Simulation summary

unsupported 4-cation-layer (011) slab cleaved from ferroelectric o-HfO2 (Pca21), polar axis c, with 3 H2O taken up on each face and 1 × (H⁺ taken off on the positive face and H⁺ added on the negative face) per 37 Å² cell
functional: PBEsol on r²SCAN+rVV10 geometries
remark: not checked against measurements; some molecules are loosely bound and turn easily; sensitive to the arrangement of H
vacuum level at the polarization's positive face minus that at its negative face: -0.18 eV

amorphous InGaZnO4 of low density (5.24 g/cm³), O atom (bonded to 1 In and 2 Ga; 3.66 Å from the defect) at interstitial H (charge -1; as a hydroxyl; nearest metals Zn at 2.4 Å, In at 2.7 Å, Zn at 2.8 Å, In at 2.9 Å and In at 2.9 Å)
functional: r²SCAN
remark: such values missed their lab check; a learned potential made the glass; it may ionize in a larger cell; metals trap two of the electrons, and in HSE06 such forms are almost never as stable as charge +1
quadrupole coupling C_Q of ¹⁷O: 5.91 MHz
field-gradient asymmetry η: 0.42

hydroxylated α-cristobalite SiO2(101) (single silanols, 4.9 OH/nm²), surface Si atom (bonded to 3 O, and to O of the adsorbate; 1.4 Å below the adsorbate-free surface's top heavy atom) beside the adsorbed product of the step OH* + MeSO3H → O3SMe* + H2O, coverage 0.61 per nm²
functional: r²SCAN ΔSCF on r²SCAN+rVV10 geometries
remark: its lab check passed, but had no case like this; the product may have lower forms
core-level Si 2p3/2 binding energy (from the vacuum level of the adsorbate-free surface, calibrated to one measured line): 109.08 eV
core-level Si 2p3/2 binding-energy shift (relative to the substrate's own line): 0.44 eV
initial-state part of the Si 2p3/2 shift (relative to the substrate's own line): 0.47 eV
final-state (screening) part of the Si 2p3/2 shift (relative to the substrate's own line): -0.03 eV

Σ49 (853)[-111] symmetric tilt grain boundary in bcc Mo
functional: r²SCAN
shortest Mo-Mo distance: 2.45 Å

Rh (#225), in compression along [100], other stresses relaxed
functional: r²SCAN
Young's modulus (at small strain): 331 GPa

amorphous Si3N4 surface with 4.3 NH2 nm⁻² and 4.3 NH nm⁻², reaction [C2H3O2]* + Hf(OiPr)4 → OiPr* + [C2H3O2]Hf(OiPr)3 (Hf(OiPr)4 = tetraisopropoxohafnium) at a full inhibitor layer of acetic acid (bound by AcOH + NH2* → C2H3O2* + NH3; 4.3 per nm²), 1.16 nm² cell
functional: HSE06-D3(BJ)//r²SCAN+rVV10
remark: not checked against measurements; its edge-sharing tetrahedra may be unusually reactive; one patch of a glass that a learned potential made; the slab has a lower form
transition-state energy (relative to the separated reactants): 1.57 eV
reaction energy (from the separated reactants to the adsorbed products): -0.06 eV
reaction energy (from the separated reactants to the separated products): -0.35 eV

wurtzite Al0.67Sc0.33N co-doped with Ca (8.33% of cation sites) and Si (8.33% of cation sites), stress-free, one quasi-random Al24Sc16Si4Ca4N48 cell, single domain
functional: r²SCAN+rVV10
remark: not checked against measurements
piezoelectric constant e33: 2.43 C/m²
piezoelectric constant e31: -0.65 C/m²
piezoelectric constant e15: -0.26 C/m²
piezoelectric constant e31,f of a clamped film: -2.25 C/m²

hydrolytic Si–N scission by the acid H3O⁺(aq) in a Si(NH2)F2-NHSiH3 cluster representing silicon nitride, 3 further explicit waters, etchant at 1 mol/L, an alternative to the lowest path found, associative path
functional: LC-ωPBE-D3(BJ)/SMD//B3LYP-D4
remark: this method missed its lab check; ωB97M-V's Si-N barriers are far below those from measured etch rates
Gibbs energy barrier at 25 °C (largest rise from the reactants or any minimum reached first): 47.4 kJ/mol

a parallel bilayer of MoSe2 on WSe2 with its upper layer shifted 1/6 of the cell's long diagonal from AbA AbA stacking, sites lettered from the bottom, anions in capitals, strained to a common lattice, AbA BcB is at 1/3
functional: r²SCAN+rVV10
remark: not checked against measurements
energy relative to AbA BcB stacking: 44.62 meV per unit cell
interlayer spacing between the facing atomic planes: 3.616 Å
electrostatic potential step (vacuum above minus below): -31.4 mV

one Ar atom on free-standing monolayer 1H-WS2 with two S vacancies, one in each face and as close as they can be, at the transition state for passing through
functional: r²SCAN+rVV10
remark: bonds of the sheet break open; new bonds form within the sheet; an electronic state is unsure; within the noise
real wavenumber along the path with the sheet held still: 52 cm-1

interstitial O2 in amorphous Ga-Zn-O (Ga:Zn = 2:1), at a site beside a void where it rests at charge 0 as a triplet O2 molecule, with O bonded to Zn at 2.34 Å, Zn at 2.48 Å, and O bonded to Zn at 2.37 Å, Fermi level at the conduction band minimum, against O2 gas
functional: DD-PBE0
remark: a learned potential made the glass; not checked against measurements, and a related check on crystals missed; without dispersion; one site in one model; includes a lasting rearrangement of the glass
formation energy (charge 0): 1.18 eV
formation energy (charge -1): -1.02 eV
formation energy (charge -2): -2.32 eV

neutral Kr atom interacting with a neutral Hf atom in vacuum, lowest electronic state found, head-on collision, by centre-of-mass energy
functional: scalar-relativistic LDA
remark: not checked against measurements; lacks spin-orbit coupling, which matters here
distance of closest approach (at 1 eV): 2.299 Å
distance of closest approach (at 3 eV): 2.059 Å
distance of closest approach (at 10 eV): 1.765 Å
distance of closest approach (at 30 eV): 1.482 Å
distance of closest approach (at 100 eV): 1.180 Å

neutral P atom interacting with a neutral Rh atom in vacuum, lowest electronic state found, relative to the separate atoms
functional: scalar-relativistic CCSD(T)
remark: not checked against measurements
interaction energy (1.1 Å apart): 58.79 eV
interaction energy (1.2 Å apart): 34.76 eV
interaction energy (1.3 Å apart): 19.61 eV
interaction energy (1.4 Å apart): 10.13 eV
interaction energy (1.5 Å apart): 4.226 eV
interaction energy (1.6 Å apart): 0.597 eV

dissociative attachment process e + SnH3(NiPr2) → H + SnH2(NiPr2)⁻ in the gas phase
functional: r²SCAN-D4//ωB97X-D3(BJ)
remark: not checked against measurements
thermochemical threshold energy at 0 K: 1.03 eV

near-interface V_N, Si3N4 on the polar faces of GaN, 3.7 Å into the amorphous Si3N4 from interface 1, the Ga face, (0001), of GaN against Si3N4, at a site bonded to 3 Si
functional: HSE06
remark: one site in one model; a metastable level; the defect moves or rebonds away from this site; includes a wider rearrangement of the stack; not converged with the cell's size; this method missed its lab check
transition level above valence band of GaN (+1/0): 2.75 eV
transition level below conduction band of GaN (+1/0): 0.46 eV
transition level above valence band of amorphous Si3N4 (+1/0): 2.32 eV
transition level below conduction band of amorphous Si3N4 (+1/0): 2.12 eV
transition level above valence band of GaN (0/-1): 2.18 eV
transition level below conduction band of GaN (0/-1): 1.03 eV

TiN(111) ending in a complete oxygen layer at the would-be nitrogen sites, with every third O atom bonded to H, reaction O-H* + MoO2Cl2 → O-MoOCl2(OH)* at a full inhibitor layer of trimethoxy(propyl)silane (bound by Si(nPr)(OMe)3 + H* → SiC5H13O2* + CH4O; 1.8 per nm²), 1.62 nm² cell, gas at 10 Pa
functional: transition-state theory on optB88-vdW//r²SCAN+rVV10
remark: not checked against measurements; from a constrained structure, not a true saddle; the adsorbed precursor is ionized, so this holds only at about one per cell; the product can fall back, so it assumes a further step that takes 1 s; with estimated vibrations
log10 of the net rate per site in s⁻¹, ignoring competing reactions (250 °C): -3.6
log10 of the net rate per site in s⁻¹, ignoring competing reactions (400 °C): -5.8
log10 of the net rate per site in s⁻¹, ignoring competing reactions (550 °C): -7.2

Ga in place of one Cu atom 3.6 Å below the Cu(100) surface
functional: rev-vdW-DF2
remark: this method missed its lab check on pure metals
substitution energy (Ga taken from gaseous GaH3 minus 3/2 H2, Cu returned to solid Cu): -1.86 eV
segregation energy (from the like site 5.4 Å deep, negative if this site is favored): 0.01 eV

a-InGaZnO (In:Ga:Zn = 2:2:1), O atom (bonded to 1 In, 1 Ga and 1 Zn; 3.48 Å from the defect) at interstitial H (charge -1; as a hydroxyl; nearest metals Zn at 2.5 Å, Ga at 2.5 Å, In at 2.8 Å, Zn at 2.8 Å and In at 3.0 Å)
functional: r²SCAN
remark: not checked against measurements; a learned potential made the glass; metals trap two of the electrons, and in HSE06 such forms are almost never as stable as charge +1; without the cell's charged background, about 0.2 eV higher per unit of positive charge; with the core hole its sign may differ
initial-state O 1s binding-energy shift (relative to its element's mean in the defect-free film): -0.25 eV
initial-state O 1s binding-energy shift (relative to the same atom without the defect): -0.04 eV

SrIn3 (#194)
functional: r²SCAN
lattice constant a: 7.281 Å
lattice constant c: 5.053 Å

surface reaction SiClN(CH3)2(a) → N(CH3)2(a) + SiCl(a) on Si-terminated MnP-structured RhSi(011) (axes b < a < c)
functional: optB88-vdW//rev-vdW-DF2
remark: not checked against measurements
reaction energy (each species adsorbed separately): 0.58 eV

regular network In-O bond near the interface of a-InGaZn4O7 with an a-Al2O3 overlayer, 2.0 Å into the amorphous InGaZn4O7 from interface 2, total charge 0, reaction: In-O + H2O → In-OH + H-O
functional: r²SCAN
remark: one path at one site in one model; not checked against measurements
energy of the initial state relative to the neutral site alone and H2O in the gas: 0.14 eV
energy of the final state relative to the neutral site alone and H2O in the gas: 0.31 eV

bare RuAl(110), intact adsorbed HNEt2, coverage 1.00 per nm²
functional: r²SCAN on r²SCAN+rVV10 geometries
work function with the adsorbate: 3.40 eV

amorphous Al2O3 surface with an F coverage of 7.2 nm⁻², ligand transfer F* + SiCl2(CH3)2 → Cl* + SiFCl(CH3)2, which hands Cl to a top Al atom (originally bonded to 2 O and 2 F), 1.11 nm² cell
functional: RPBE//r²SCAN+rVV10
remark: r2SCAN+rVV10 missed its lab check on barriers; one patch of a glass that a learned potential made; the barrier may be largely the molecule's release from another site; the surface is metastable, as it has a lower form
activation barrier (from the adsorbed state): 0.93 eV
transition-state energy (relative to the separated reactants): 0.85 eV
reverse barrier (from the adsorbed products): 0.84 eV

neutral N atom interacting with a neutral Se atom in vacuum, lowest electronic state found, classical scattering by the repulsive part of the potential, by centre-of-mass energy
functional: scalar-relativistic LDA
remark: not checked against measurements
momentum-transfer cross section (at 100 eV): 2.42 Å²
momentum-transfer cross section (at 300 eV): 1.40 Å²
momentum-transfer cross section (at 1000 eV): 0.645 Å²
momentum-transfer cross section (at 3000 eV): 0.283 Å²

gaseous InFCl⁺, singlet, cation of: chlorofluoroindium
functional: ωB97X-D3(BJ)
zero-point energy: 0.089 eV

InAl7N8 (#8), P at the N position, an ordered alloy, on the 2a site with 4 Al neighbours at a mean 1.94 Å
functional: r²SCAN with HSE06 band edges
remark: the host's gap may be too narrow
transition level above valence band (+1/0): 0.99 eV
transition level below conduction band (+1/0): 3.54 eV

Nb6Zn7 (#166), r2SCAN structure
functional: LAK + Boltzmann transport with a constant relaxation time
remark: the same calculation in r2SCAN missed its lab check on Hall coefficients for a constant mean free path
ordinary weak-field Hall coefficient at 295 K (negative if electron-like) (field along a): 6.94 ×10⁻¹⁰ m³/C
ordinary weak-field Hall coefficient at 295 K (negative if electron-like) (field along c): -24.7 ×10⁻¹⁰ m³/C
ordinary weak-field Hall coefficient at 295 K (negative if electron-like) (averaged over directions): -3.60 ×10⁻¹⁰ m³/C

dissociative attachment process e + SbOBr2 → O + SbBr2⁻ in the gas phase
functional: PBE0-D3(BJ)//ωB97X-D3(BJ)
remark: not checked against measurements; a ground state's spin is unsure
thermochemical threshold energy at 0 K: 0.92 eV

(P + N)-doped rutile TiO2 (8-f.u. cell, 2 Ti replaced with P, 2 O replaced with N), lowest arrangement found, stress-free, space group C2, the ideal rutile cell's axes a ≤ b
functional: PBEsol on r²SCAN+rVV10 geometries
remark: not checked against measurements; the rutile cell is partly reconstructed
mean Born effective charge of Ti along a: 4.79 e
mean Born effective charge of Ti along b: 4.79 e
mean Born effective charge of Ti along c: 7.01 e
mean Born effective charge of P along a: 4.34 e
mean Born effective charge of P along b: 4.34 e
mean Born effective charge of P along c: 4.26 e

the reaction Ru(MeCp)* → Ru* + (MeCp)* on Ru(0001)
functional: r²SCAN+rVV10//rev-vdW-DF2
remark: the same calculation in rev-vdW-DF2 missed its lab check; DFT didn't follow the whole path
activation barrier from the adsorbed reactant: 0.81 eV

purple gold (AuAl2)
functional: LAK
remark: not checked against measurements
product ρλ of resistivity and mean free path (constant mean free path): 10.2 ×10⁻¹⁶ Ω m²

beta-Mn-type Mo3Re2C, r2SCAN structure
functional: LAK
mean Fermi velocity: 2.08 ×10⁵ m/s